First-principles data

DD-PBE0 on r2SCAN geometries gives an additional Ca atom dissolved in a-SiC:H (42% H) (mean over cells' lowest sites) (remark: not checked against measurements; the glass is a bond-switching model; a charge between them is left out, as it didn't stay on the guest) a (+2/0) charge transition level above the VBM of 1.77 eV.
DD-RSH-CAM gives an interstitial Mn atom (Mn$_\text{i}$) in α-Al$_{2}$O$_{3}$ in R$\bar{3}$c (remark: a lower state may be missing; less sure for a partly filled d or f shell; a charge may not be stable; an unsure finite-size correction; the carriers may be the host's own; the host's gap may be too wide; this method missed its lab check) a (+5/+4) charge transition level above the VBM of 0.21 eV and a (+5/+4) charge transition level below the CBM of 9.77 eV.
r²SCAN gives a carbon divacancy (V$_\text{C}$–V$_\text{C}$) in 3C-SiC (in its lowest form at each charge) (remark: not checked against measurements) a (+1/0) charge transition level above the VBM of 1.43 eV, a dε(+1/0)/dP, referenced to the VBM of 5 meV/GPa and a pressure coefficient of E$_{C}$ − ε(+1/0) of -8 meV/GPa.
r²SCAN gives interstitial Hf in monoclinic HfO2 in P21/c (net spin 0 μB at charge 0 and 1 μB at charge -1) (remark: this method missed its lab check) a (0/−1) charge transition level above the VBM of 4.41 eV and a (0/−1) charge transition level below the CBM of 0.18 eV.
HSE predicts that the Hf vacancy (V$_\text{Hf}$) in zircon-type HfSiO$_{4}$ (net spin 0 μB at charge 0 and 1 μB at charge -1) (remark: one charge is never the lowest (negative U)) has a (0/−1) charge transition level above the VBM of 1.98 eV and a (0/−1) charge transition level below the CBM of 5.26 eV.
r2SCAN+rVV10 gives substitutional Mn on the W site next to S vacancy in freestanding 2H-WS$_{2}$ monolayer (remark: such values missed their lab check) a (+1/0) charge transition level above the VBM of -0.02 eV, a (+1/0) charge transition level below the CBM of 1.99 eV, a Fermi-level position of the +1/0 charge-state transition, with the vacuum level as zero of -5.97 eV, a (0/−1) charge transition level above the VBM of 1.41 eV, a (0/−1) charge transition level below the CBM of 0.56 eV and a Fermi-level position of the 0/-1 charge-state transition, with the vacuum level as zero of -4.54 eV.
DD-r2SCAN predicts that a vacancy–F defect pair (V$_\text{Ga}$–F$_\text{O}$) in monoclinic Ga$_{2}$O$_{3}$ (in its lowest form at each charge) (remark: not checked against measurements) has a (0/−1) charge transition level above the VBM of 1.85 eV, a dε(0/-1)/dP, referenced to the VBM of -14 meV/GPa and a pressure coefficient of E$_{C}$ − ε(0/-1) of 59 meV/GPa.
DD-r2SCAN predicts that a Si substitutional on N (Si$_\text{N}$) in AlN (in its lowest form at each charge) (remark: not checked against measurements) has a (0/−1) charge transition level above the VBM of 3.49 eV, a dε(0/-1)/dP, referenced to the VBM of 11 meV/GPa and a pressure coefficient of E$_{C}$ − ε(0/-1) of 33 meV/GPa.